In2TlRbI2Cl2 in P2/m, No. 10 by DFT (PBEsol) (remark: doubtful: the cell and its end members may not have kept one structure) -> E_mix (ref. RbTlIn2I4 and RbTlIn2Cl4, both P2/m) 59.02 meV/atom
(110) NiMoTiHf surface in P4mm, No. 99, thickness t = 4.5 Å by r2SCAN meta-GGA (remark: doubtful) -> electronic density of states near the Fermi level (within about 0.2 eV) 1.096 states/eV per atom
(001) Ni4Co3Fe2 surface in C2/m, No. 12, thickness t = 10.5 Å by r2SCAN+rVV10 -> calculated bandgap energy 0.00 eV
W2NbTaSe8 in P3m1, No. 156 by r2SCAN+rVV10 -> electronic density of states near the Fermi level (within about 0.4 eV) 0.360 states/eV per atom
BaCaTe4 in P4/nbm, Sr substituting for Ca, 1 in 8 by M06-SX -> calculated largest eigenvalue gap in the neighborhood of the Fermi level 1.202 eV, calculated energy separation between the highest filled and lowest empty states 1.202 eV
TaCu2Zn3 in P4/mmm, neutral Zn vacancy (14-fold site), 24-atom cell by r2SCAN meta-GGA -> average outward displacement of the defect's nearest neighbors -0.056 Å, max. displacement of host atoms 0.096 Å
(010) RuNbP surface in Pnma, No. 62, thickness t = 5.6 Å by HSE06 hybrid DFT (remark: doubtful: it includes the strain energy of another functional's geometry) -> surface energy σ 2.84 J/m2
Al6AsN5 in P31m, No. 157 by r2SCAN meta-GGA -> E_onset (α = 10 μm⁻¹) 4.505 eV, spectral reflectance at 589 nm 16.98 %, optical constant n at 589 nm 2.402, imaginary part of the refractive index at 589 nm 0.000, optical constant n at 193 nm 2.534, imaginary part of the refractive index at 193 nm 1.109